First-principles data

When Pr7InNb8O32 in C2 is calculated with DFT-HSE06 (remark: 4f levels left out), the calculated band gap Eg is 4.86 eV.

We ran DFT-r2SCAN on SrYScTe₄ in Pnma and found that its volume is 32.9 A^3/atom.

When SrSm₂O₄ in Fd-3m is calculated with DFT-HSE06 (remark: 4f levels left out), the calculated band gap Eg is 5.07 eV.

We ran r²SCAN+rVV10 on Cu₂TeCl₂ in P-1 and found that its calculated band gap Eg is 0.08 eV.

When Er₂CoSn₆ in Cmmm is calculated with r²SCAN+rVV10, the G-modulus is 48 GPa and the Young's modulus of elasticity is 118 GPa.

When Ca₂AlTiSi₂O₉F in P1 is calculated with DFT-r2SCAN, the G-modulus is 75 GPa and the Young's modulus of elasticity is 189 GPa.

We ran the study of adsorption in HSE06+D4 (starting from r²SCAN's structures) on SmIr₃B₂(10-11) in P6/mmm and found that its energy of adsorption of hydrogen from D4-corrected HSE06 is -0.88 eV, its energy of adsorption of sulfur from D4-corrected HSE06 is -2.68 eV and its E_ads(H) − E_ads(S) (HSE06+D4) is 1.80 eV.

When Ba₄AuSn₁₁O₁₆ in P1 is calculated with DFT-r2SCAN, the crystal density is 6.08 g/cm3, the energy relative to the most stable decomposition products is 162 meV/atom, the E_coh per atom is 4.64 eV/atom and the density of states at the Fermi energy is 0.15 per eV per atom.

When the (110) surface of Hf2N in P42/mnm is calculated with DFT-r2SCAN, the surface formation energy is 2.39 J m-2.

When BiIn₃Te₃(010) in Cm is calculated with DFT-r2SCAN (remark: on (010), next to In and Te), the ΔE‡_diss from H₂(g) (r²SCAN) is 0.772 eV, the energy of the H₂ dissociation transition state with the r2SCAN functional is 0.77 eV and the EFS(H₂ dissociation, adjacent fragments, r²SCAN) is 0.72 eV.

When rhombohedral LaGaO₃ is calculated with DFT-r2SCAN, the ΔEf is -2.96 eV/atom.

We ran r²SCAN+rVV10, against HSE06's band edges on an interstitial Fe atom in GeAsSe in Pnna and found that its position of the defect's donor level below E_CBM is 0.53 eV, its defect acceptor level above the valence band edge is 1.99 eV and its depth of the defect's deepest level from the nearer band edge is 0.65 eV.